single S-for-Ni substitution 3.8 Å under the terminating Si plane of NiSi2(111), S displaced from the lattice site after relaxation | rev-vdW-DF2 (remark: this method missed its lab check on pure metals) | E_f(S_Ni) referenced to H2S(g) − H2(g) and to FM bulk Ni: 3.64 eV
interstitial hydrogen in amorphous gallium zinc oxide (Ga:Zn = 1:1), mean across sites | DD-PBE0 (remark: a learned potential made the glass; not checked against measurements) | lowest single-hop oxygen-to-oxygen proton migration barrier, charge +1: 0.77 eV
gas-phase dissociative ionization e⁻ + AlMe2(OH) → AlMe(OH)⁺ + CH3 + 2 e⁻ | CCSD(T)//ωB97X-D3(BJ) (remark: not checked against measurements) | 0 K thermochemical limit for the reaction: 10.12 eV
bare, unpassivated (110) NiAl, F atom (bonded to C; one of 6 alike) of intact adsorbed hexafluoroacetylacetone (enol), surface coverage 1.08 nm⁻² | r2SCAN+rVV10 | r(F-C): 1.34 angstrom | height h above the top non-H atom of the adsorbate-free slab: 2.9 angstrom
gas-phase ion-pair formation e⁻ + InCl2(OMe) → InCl2⁻ + OCH3⁺ (rearranged) + e⁻ | ωB97M-V//ωB97X-D3(BJ) (remark: not checked against measurements) | 0 K thermochemical limit for the reaction: 6.70 eV
4H-silicon carbide, pair made of a Ge atom occupying a Si lattice site and H at an interstitial site, 4H polytype, charge 0, spin 1/2, on the quasi-cubic site of Si, about Cs symmetry, nucleus: Si with 4 C at 1.87 to 1.89 Å, 3.97 Å from the atom with the most spin, mean of 2 alike | r2SCAN on HSE06 geometries (remark: this charge is never the stable one) | Voronoi spin population of the atom: 0.017 electrons
the reaction Me-amd* → CH3NC(CH3)NCH2* + H* on Ru(0001), Me-amd: N,N'-dimethylacetamidinate | harmonic transition-state theory on optB88-vdW//rev-vdW-DF2 (remark: the same calculation in rev-vdW-DF2 missed its lab check on barriers) | log10 of the forward rate coefficient in s⁻¹ at 200 °C: 9.0 | log10 of the forward rate coefficient in s⁻¹ at 300 °C: 9.8 | log10 of the forward rate coefficient in s⁻¹ at 400 °C: 10.4 | log10 of the backward rate constant in site⁻¹ s⁻¹ at 300 °C and unit coverages: 5.8
amorphous SiO2 with 1.4 × 10¹⁴ free OH groups/cm², etch step (*O)3Si(OH) + HF(g) → (*O)2SiF(OH) + *OH (HF breaking the Si-O back bond), four-coordinate Si site, Si-O = 1.62/1.64/1.64/1.66 Å in the initial state, 1.64 Å bond dissociates, 1.45 nm² periodic cell | r2SCAN+rVV10 (remark: one patch of a glass that a learned potential made; one site of one small amorphous model; the surface is metastable, as it has a lower form) | zero-point correction to the barrier measured from the separated reactants: 0.01 eV | zero-point term in the energy of reaction, referenced to the separated reactants: 0.13 eV
amorphous InGaZnO4 (cooled at 270 K/ps), O atom (bonded to 1 Ga and 2 Zn; 1.82 Å from the defect) at interstitial H (charge -1; as a hydroxyl; nearest metals Ga at 2.3 Å, Ga at 2.3 Å, Zn at 2.4 Å, Zn at 2.5 Å and In at 3.2 Å) | HSE06 on r2SCAN geometries (remark: such values missed their lab check; a learned potential made the glass; metals trap two of the electrons, and in HSE06 such forms are almost never as stable as charge +1; includes a lasting rearrangement of the glass) | ¹⁷O quadrupole coupling constant (C_Q): 5.11 MHz
free pair of neutral scandium and niobium atoms, zero of energy at infinitely separated atoms, lowest electronic state obtained | scalar-relativistic ωB97M-V (remark: not checked against measurements) | pair interaction energy at an interatomic distance of 2 Å: -0.936 eV
free pair of neutral rhodium and tungsten atoms, lowest state found, head-on (180° c.m. scattering), c.m. energies | scalar-relativistic MP2 (remark: not checked against measurements; lacks spin-orbit coupling, which matters here) | minimum internuclear distance at a collision energy of 30 eV: 1.362 angstrom | minimum internuclear distance at a collision energy of 100 eV: 1.154 angstrom
the reaction NH2NH* → NH2N* + H* on W(110) | r2SCAN+rVV10//rev-vdW-DF2 (remark: the same calculation in rev-vdW-DF2 missed its lab check) | ETS − EIS, with the adsorbed reactant as initial state: 1.08 eV